Computed values

DFT-PBEsol gives SiTe2 (I-42d) (-0.8% uniaxial strain along [001]) an energy relative to the unstrained cell of 0.046 meV/atom and a uniaxial stress, positive in tension of -0.057 GPa.
r2SCAN+rVV10 gives BN (P-6m2) (-4.5% uniaxial strain along [1-100]) an energy relative to the unstrained cell of 51.88 meV/atom and a uniaxial stress, positive in tension of -42.56 GPa.
rev-vdW-DF2 predicts that 2H-WS2 (P63/mmc) (+1.5% biaxial strain in the (0001) plane, other dimensions held) has an energy relative to the unstrained cell of 6.611 meV/atom and a mean in-plane stress, positive in tension of 4.178 GPa.
SevenNet-0 (machine-learned potential) gives LaCu2InO4 (P-3m1) (+1.5% biaxial strain in the (0001) plane) an energy relative to the unstrained cell of 3.076 meV/atom and a mean in-plane stress, positive in tension of 1.962 GPa.
rev-vdW-DF2 gives CsInBr2 (R-3m) (+2.25% biaxial strain in the (0001) plane) an energy relative to the unstrained cell of 1.596 meV/atom and a mean in-plane stress, positive in tension of 0.258 GPa.
PET-OMAD-S+D3(BJ) (machine-learned potential) gives Zr3SeS5 (R3) (+1% biaxial strain in the (0001) plane) an energy relative to the unstrained cell of 1.981 meV/atom and a mean in-plane stress, positive in tension of 1.496 GPa.
PET-OMAD-S (machine-learned potential) predicts that spinel Mg2GeO4 (+3% uniaxial strain along [001], other dimensions held) has an energy relative to the unstrained cell of 7.469 meV/atom and a uniaxial stress, positive in tension of 7.516 GPa.
GFN1-xTB (tight binding) gives ZrSe3 (P21/m) (+2% uniaxial strain along [010], other dimensions held) an energy relative to the unstrained cell of 2.804 meV/atom and a uniaxial stress, positive in tension of 2.087 GPa.
DFT-PBEsol gives Sr2CN2F2 (P-3m1) (-0.5% uniaxial strain along [1-100]) an energy relative to the unstrained cell of 0.090 meV/atom and a uniaxial stress, positive in tension of -0.351 GPa.
DFT-PBEsol gives ordered CsGaBr0.5Cl2.5 (P1) (+1% biaxial strain in the (001) plane) an energy relative to the unstrained cell of 0.432 meV/atom and a mean in-plane stress, positive in tension of 0.189 GPa.
DFT-r2SCAN predicts that ordered Ge0.5Si2Sn0.5C2 (I-4) (-0.75% uniaxial strain along [001]) has an energy relative to the unstrained cell of 0.552 meV/atom and a uniaxial stress, positive in tension of -1.786 GPa.
DFT-PBEsol gives ordered BaSe0.25S0.5Te0.25 (Pmmm) (+1.5% uniaxial strain along [001], other dimensions held) an energy relative to the unstrained cell of 1.665 meV/atom and a uniaxial stress, positive in tension of 0.996 GPa.
r2SCAN+D3(BJ) predicts that Ba3MoO6 (C2/m) (+2% biaxial strain in the (010) plane, other dimensions held) has an energy relative to the unstrained cell of 9.344 meV/atom and a mean in-plane stress, positive in tension of 4.223 GPa.
OFR2 predicts that ordered AgGaS1.5Te0.5 (C2) (+1.5% biaxial strain in the (010) plane, other dimensions held) has an energy relative to the unstrained cell of 3.212 meV/atom and a mean in-plane stress, positive in tension of 1.814 GPa.
MACE-MPA-0+D3(BJ) (machine-learned potential) predicts that BiSbAlS4Br (Cm) (-1.6% biaxial strain in the (001) plane) has an energy relative to the unstrained cell of 3.213 meV/atom and a mean in-plane stress, positive in tension of -1.387 GPa.
DFT (LDA) predicts that NbCo2Zn (Fm-3m) (+2.4% biaxial strain in the (001) plane, other dimensions held) (remark: doubtful) has an energy relative to the unstrained cell of 18.52 meV/atom and a mean in-plane stress, positive in tension of 9.886 GPa.
DFT-PBEsol gives 4H-ZnS (P63mc) (-2.4% uniaxial strain along [11-20]) an energy relative to the unstrained cell of 3.381 meV/atom and a uniaxial stress, positive in tension of -2.358 GPa.
DFT-PBEsol gives ordered Mg0.75Cd0.25S (P-43m) (-2.25% uniaxial strain along [001], other dimensions held) an energy relative to the unstrained cell of 2.870 meV/atom and a uniaxial stress, positive in tension of -1.644 GPa.
DFT (LDA) gives AgCNS (R3m) (+0.5% uniaxial strain along [1-100]) an energy relative to the unstrained cell of 0.007 meV/atom and a uniaxial stress, positive in tension of 0.059 GPa.
DFT-PBEsol gives ordered Mg0.5Cd0.25Zn0.25O (R3m) (+1% uniaxial strain along [0001]) an energy relative to the unstrained cell of 0.709 meV/atom and a uniaxial stress, positive in tension of 2.504 GPa.
PET-OMAD-S+D3(BJ) (machine-learned potential) predicts that β-Ga2Se3 (Cc) (+0.8% biaxial strain in the (001) plane) has an energy relative to the unstrained cell of 0.799 meV/atom and a mean in-plane stress, positive in tension of 0.692 GPa.
DFT-PBEsol gives ordered In0.8Ga0.2Sb (Imm2) (+1.2% biaxial strain in the (001) plane) an energy relative to the unstrained cell of 1.691 meV/atom and a mean in-plane stress, positive in tension of 0.690 GPa.
vdW-DF3-opt1 gives BaAgAuF6 (C2) (+4.5% shear strain between [001] and [010]) an energy relative to the unstrained cell of 0.204 meV/atom and a shear stress of 0.094 GPa.
DFT-PBEsol gives CuHg2InTe4 (Cm) (+2.4% biaxial strain in the (010) plane) an energy relative to the unstrained cell of 8.406 meV/atom and a mean in-plane stress, positive in tension of 1.751 GPa.